SiO₂ (amorphous, surface OH: 4.1 nm⁻²), band of the C-C stretch of CH3 bonded to C (mixed with the C-C stretch of CH2 bonded to C and Si; one mode per cell) at the reacting site after the step O-H* + O-Si(nPr)Cl2* → (O)2Si(nPr)Cl* + HCl (earlier: Si(nPr)Cl3 binds at O-H and loses Cl as HCl), A_cell = 1.5 nm² | PBEsol (remark: not checked against measurements; one small patch, and a learned potential made the glass; the product may have lower forms; rough, from few k-points) | infrared band strength per cell, summed over the two in-plane axes 19 km/mol